DFT results

DFT (r2SCAN) predicts that an O atom (of a hydroxyl; neighbours Zn at 2.12 Å (which has 5 O), In at 2.24 Å (6 O), In at 2.31 Å (6 O); H at 0.996 Å; 1.0 Å from the defect) at interstitial H (charge -1; as a hydroxyl; nearest metals In at 2.3 Å, In at 2.5 Å, Zn at 2.5 Å, In at 2.6 Å and In at 2.8 Å) in amorphous In-Ga-Zn-O (In:Ga:Zn = 4:2:3) (remark: such values missed their lab check; a learned potential made the glass; metals trap two of the electrons, and in HSE06 such forms are almost never as stable as charge +1) has a C_Q(¹⁷O) of -4.25 MHz and a quadrupolar asymmetry parameter ηQ of 0.71.
DFT (r2SCAN) gives an O atom (neighbours Zn at 1.89 Å (which has 4 O), Zn at 1.90 Å (4 O), In at 2.08 Å (5 O); 3.85 Å from the defect) at an O vacancy holding one H (charge -1; as H on metal; the missing O was bonded to 3 In and 1 Ga; nearest metals Ga at 2.0 Å, Ga at 2.2 Å, In at 2.3 Å, In at 2.3 Å and In at 2.9 Å) in a-InGaZnO₄ (remark: such values missed their lab check; a learned potential made the glass; metals trap two of the electrons, and in HSE06 such forms are almost never as stable as charge +1; includes a lasting rearrangement of the glass) a C_Q(¹⁷O) of 5.62 MHz and a quadrupolar asymmetry parameter ηQ of 0.37.
LAK on r2SCAN geometries predicts that an O atom (bonded to 4 Zn; 2.77 Å from the defect) at an O vacancy holding one H (charge -1; as H on metal; the missing O was bonded to 1 Ga and 3 Zn; nearest metals Zn at 1.4 Å, Zn at 1.9 Å, Zn at 2.0 Å, Ga at 2.3 Å and Zn at 3.3 Å) in amorphous Ga-Zn mixed oxide with a molar Ga-to-Zn ratio of 1:5 (remark: such values missed their lab check; a learned potential made the glass; it may ionize in a larger cell; metals trap two of the electrons, and in HSE06 such forms are almost never as stable as charge +1) has a C_Q(¹⁷O) of -3.20 MHz.
r2SCAN with semicore states gives an O atom (bonded to 3 In and 1 Zn at 2.06 to 2.22 Å) in amorphous In-Zn oxide (In:Zn = 1:2) (defect-free, quenched sample 1) (remark: such values missed their lab check; a learned potential made the glass) a C_Q(¹⁷O) of 2.48 MHz.
LAK on r2SCAN geometries gives an O atom (bonded to 2 In and 2 Zn; 3.64 Å from the defect) at an O vacancy holding two H (charge +2; as one H on metal and a hydroxyl; the missing O was bonded to 3 In and 1 Zn; nearest metals Zn at 1.9 Å, In at 2.2 Å, In at 2.2 Å, In at 2.7 Å and Zn at 3.3 Å) in amorphous In-Zn oxide (In:Zn = 1:1) (remark: such values missed their lab check; a learned potential made the glass; the structure isn't a minimum in HSE06) a C_Q(¹⁷O) of -1.58 MHz.
HSE06 on r2SCAN geometries predicts that an O atom (bonded to 2 In and 2 Zn; 3.24 Å from the defect) at an O vacancy holding one H (charge +1; as H on metal; the missing O was bonded to 3 In; nearest metals In at 2.1 Å, In at 2.1 Å, In at 2.6 Å, In at 3.3 Å and Zn at 3.5 Å) in amorphous In-Ga-Zn-O (In:Ga:Zn = 2:1:2) (remark: such values missed their lab check; a learned potential made the glass) has a C_Q(¹⁷O) of 3.59 MHz.
HSE06 on r2SCAN geometries gives an O atom (bonded to 1 Ga and 2 Zn; 3.40 Å from the defect) at an O vacancy (charge 0; the missing O was bonded to 2 In and 1 Ga; nearest metals In at 2.0 Å, In at 2.4 Å, Ga at 2.6 Å, Zn at 3.1 Å and In at 3.8 Å) in amorphous In-Ga-Zn oxide (In:Ga:Zn = 1:1:2) (remark: such values missed their lab check; a learned potential made the glass) a C_Q(¹⁷O) of 4.66 MHz.
DFT (r2SCAN) gives an O atom (bonded to 1 In and 2 Ga at 1.82 to 2.20 Å) in amorphous In-Ga oxide (In:Ga = 1:1) (defect-free, quenched sample 2) (remark: such values missed their lab check; a learned potential made the glass) a C_Q(¹⁷O) of 4.26 MHz and a quadrupolar asymmetry parameter ηQ of 0.75.